Calculated properties

Compound	Space group	Functional	Result
Ba6Te3SeBr2	C2/m	r2SCAN+rVV10	PDOS(EF) of barium 5d orbitals per eV per atom of Ba 0.63; PDOS(EF) of tellurium 5s orbitals per eV per atom of Te 0.001; PDOS(EF) of tellurium 5p orbitals per eV per atom of Te 0.036; PDOS(EF) of selenium 4p orbitals per eV per atom of Se 0.037; PDOS(EF) of bromine 4p orbitals per eV per atom of Br 0.027
Ag2TeO4	Fddd	r²SCAN	PDOS(EF) of silver 4d orbitals per eV per atom of Ag 0.090; PDOS(EF) of tellurium 5s orbitals per eV per atom of Te 0.001; PDOS(EF) of tellurium 5p orbitals per eV per atom of Te 0.002; PDOS(EF) of oxygen 2p orbitals per eV per atom of O 0.028
Y2HfZrAs4	P2/m	r²SCAN	PDOS(EF) of yttrium 4d orbitals per eV per atom of Y 0.38; PDOS(EF) of hafnium 5d orbitals per eV per atom of Hf 0.79; PDOS(EF) of zirconium 4d orbitals per eV per atom of Zr 1.11; PDOS(EF) of arsenic 4s orbitals per eV per atom of As 0.007; PDOS(EF) of arsenic 4p orbitals per eV per atom of As 0.11
Ir2GeSi	P2_1/m	r²SCAN	PDOS(EF) of iridium 5d orbitals per eV per atom of Ir 0.62; PDOS(EF) of germanium 4s orbitals per eV per atom of Ge 0.064; PDOS(EF) of germanium 4p orbitals per eV per atom of Ge 0.32; PDOS(EF) of silicon 3p orbitals per eV per atom of Si 0.25